Simulation summary

alpha-nickel(II) molybdate, point defect Ir$_{Mo}$ (site 2 of 2), site fraction 1/4 by GGA-PBEsol (remark: doubtful: the moment doesn't fit the electron count, so bands are partly filled on this k-mesh) -> net spin magnetic moment per cell 7.667 μ_B, largest single-site spin moment (m$_{max}$) 1.505 μ_B
K2NaAg3C6N6 (P-31m), neutral N vacancy, 36-atom cell by PBEsol+SOC -> net spin magnetic moment per cell 2.997 μ_B, maximum absolute site-resolved orbital moment m$_{orb}$ 0.002 μ_B
Co$_2$GaGe (Fm$\bar{3}$m), neutral point defect V$_{Ge}$, simulation box of 32 atoms by r²SCAN (remark: doubtful) -> net spin magnetic moment per cell 9.882 μ_B
minium (trilead tetraoxide), point defect Sr$_{Pb}$ (6-fold site), site fraction 1/12 by r²SCAN+rVV10 (remark: doubtful: the moment doesn't fit the electron count, so bands are partly filled on this k-mesh) -> net spin magnetic moment per cell 1.635 μ_B, largest single-site spin moment (m$_{max}$) 0.141 μ_B
KAgO$_2$ (Pmmm), neutral point defect V$_{Ag}$, simulation box of 32 atoms by r²SCAN -> net spin magnetic moment per cell 3 μ_B, largest single-site spin moment (m$_{max}$) 0.681 μ_B
K$_2$NaInAs$_2$ (C2/c), neutral point defect K$_{In}$, simulation box of 24 atoms by MS1 (remark: doubtful: the moment doesn't fit the electron count, so bands are partly filled on this k-mesh) -> net spin magnetic moment per cell 1.702 μ_B, largest single-site spin moment (m$_{max}$) 0.184 μ_B
zinc monoselenide, point defect C$_{Se}$, 6.25% C-doped by GGA-PBEsol (remark: doubtful: the moment doesn't fit the electron count, so bands are partly filled on this k-mesh) -> net spin magnetic moment per cell 0.590 μ_B, largest single-site spin moment (m$_{max}$) 0.132 μ_B
Ca$_2$Bi$_2$Se$_5$ (P$\bar{3}$m1), point defect Mg$_{Bi}$, site fraction 1/8 by r²SCAN+D3(BJ)-ATM (remark: doubtful) -> net spin magnetic moment per cell 0.000 μ_B, largest single-site spin moment (m$_{max}$) 0.000 μ_B
Mg$_2$PN$_3$ (Cmc2$_1$), point defect Sb$_{Mg}$, 12.5% Sb-doped by vdW-DF2 -> net spin magnetic moment per cell 0.999 μ_B, largest single-site spin moment (m$_{max}$) 0.270 μ_B
Ga$_6$N$_3$P$_2$As (C222), point defect Si$_{P}$, site fraction 1/4 by r²SCAN+D4 -> net spin magnetic moment per cell 0.925 μ_B, largest single-site spin moment (m$_{max}$) 0.135 μ_B
NaTlS3 (Cm), As substituting for S (next to 2 S), 1 in 18 by r²SCAN -> net spin magnetic moment per cell 1 μ_B, largest single-site spin moment (m$_{max}$) 0.247 μ_B
WAlO$_4$ (C2/m), point defect Re$_{W}$, site fraction 1/6 by AK13 -> net spin magnetic moment per cell 1 μ_B, largest single-site spin moment (m$_{max}$) 0.824 μ_B
paramontroseite vanadium(IV) oxide, point defect Zr$_{V}$, site fraction 1/8 by HSE03 -> net spin magnetic moment per cell 7 μ_B
CdZn$_3$Se$_3$Te (R3m), neutral point defect Zn$_{Te}$, simulation box of 32 atoms by GGA-PBEsol (remark: doubtful: the moment doesn't fit the electron count, so bands are partly filled on this k-mesh) -> net spin magnetic moment per cell 1.499 μ_B, largest single-site spin moment (m$_{max}$) 0.164 μ_B
strontium hafnium oxide (Cmcm), point defect Ru$_{Sr}$ (4-fold site), site fraction 1/8 by AM05 -> net spin magnetic moment per cell 4 μ_B, largest single-site spin moment (m$_{max}$) 3.198 μ_B
potassium metatantalate (C2/m), point defect Ti$_{Ta}$ (5-fold site), 25% Ti-doped by r²SCAN -> net spin magnetic moment per cell 1 μ_B, largest single-site spin moment (m$_{max}$) 0.316 μ_B
ordered Sn$_{0.25}$Si$_{0.25}$Ge$_{0.5}$ (Pmm2), neutral point defect V$_{Ge}$ (site 3 of 6), simulation box of 32 atoms by LDA (remark: doubtful) -> net spin magnetic moment per cell 0.000 μ_B
K$_2$HfTeO$_6$ (Fm$\bar{3}$m), neutral point defect V$_{Hf}$, simulation box of 40 atoms by GGA-PBEsol (remark: doubtful: the moment doesn't fit the electron count, so bands are partly filled on this k-mesh) -> net spin magnetic moment per cell 2.667 μ_B, largest single-site spin moment (m$_{max}$) 0.258 μ_B
iron(II) diphosphate (P2$_1$/c), neutral point defect O$_{i}$, simulation box of 44 atoms by r²SCAN -> net spin magnetic moment per cell 34 μ_B, largest single-site spin moment (m$_{max}$) 3.881 μ_B
K$_2$NaBP$_2$ (C2/m), point defect Ba$_{K}$ (6-fold site), site fraction 1/12 by r²SCAN+D3(BJ) -> net spin magnetic moment per cell 1 μ_B, largest single-site spin moment (m$_{max}$) 0.102 μ_B
Cs$_2$SeF$_2$Cl$_4$ (I4/mmm), point defect Sb$_{Se}$, site fraction 1/4 by AM05 -> net spin magnetic moment per cell 1 μ_B, largest single-site spin moment (m$_{max}$) 0.228 μ_B
BaTiAs$_2$O$_8$ (C2/m), point defect Ge$_{As}$, site fraction 1/8 by LDA -> net spin magnetic moment per cell 1.001 μ_B, largest single-site spin moment (m$_{max}$) 0.501 μ_B
WGeAs (C2/m), neutral point defect V$_{Ge}$, simulation box of 36 atoms by r²SCAN+D3(BJ) (remark: doubtful: the moment doesn't fit the electron count, so bands are partly filled on this k-mesh) -> net spin magnetic moment per cell 1.184 μ_B, largest single-site spin moment (m$_{max}$) 0.432 μ_B
3C-SiC (F-43m), V substituting for Si, 1 in 27 by r²SCAN -> net spin magnetic moment per cell 1 μ_B, largest single-site spin moment (m$_{max}$) 0.831 μ_B
ordered Mg$_{0.375}$Cd$_{0.625}$Te (Pm), neutral point defect V$_{Mg}$ (site 1 of 3), simulation box of 32 atoms by LDA (remark: doubtful) -> net spin magnetic moment per cell 0.202 μ_B, largest single-site spin moment (m$_{max}$) 0.048 μ_B
osmium(IV) chloride (Cmmm), vanadium on the osmium site, site fraction 1/6 by LDA -> net spin magnetic moment per cell 0.995 μ_B, largest single-site spin moment (m$_{max}$) 1.122 μ_B
Rb2NaCrCl6 (Fm-3m), Zn substituting for Cr, 1 in 4 by BEEF-vdW -> net spin magnetic moment per cell 8 μ_B, largest single-site spin moment (m$_{max}$) 2.613 μ_B
LaSi$_2$TaO$_8$ (I$\bar{4}$), neutral point defect Si$_{i}$, simulation box of 24 atoms by GGA-PBEsol -> net spin magnetic moment per cell 0.000 μ_B, largest single-site spin moment (m$_{max}$) 0.452 μ_B
CsCaMnCl$_6$ (C2), neutral point defect Cu$_{i}$, simulation box of 27 atoms by r²SCAN (remark: doubtful: the moment doesn't fit the electron count, so bands are partly filled on this k-mesh) -> net spin magnetic moment per cell 14.49 μ_B, largest single-site spin moment (m$_{max}$) 4.409 μ_B
chalcopyrite silver aluminium diselenide (I$\bar{4}$2d), point defect Zr$_{Al}$, site fraction 1/10 by TASK -> net spin magnetic moment per cell 0.989 μ_B, largest single-site spin moment (m$_{max}$) 0.732 μ_B
SrMnTeO6 (P312), neutral Mn interstitial, 27-atom cell by GGA-PBEsol (remark: doubtful: the moment doesn't fit the electron count, so bands are partly filled on this k-mesh) -> net spin magnetic moment per cell 14.89 μ_B, largest single-site spin moment (m$_{max}$) 3.621 μ_B
GeCu$_2$O$_4$ (C2/c), point defect Zn$_{Ge}$, site fraction 1/4 by MGGAC -> net spin magnetic moment per cell 0.009 μ_B, largest single-site spin moment (m$_{max}$) 0.582 μ_B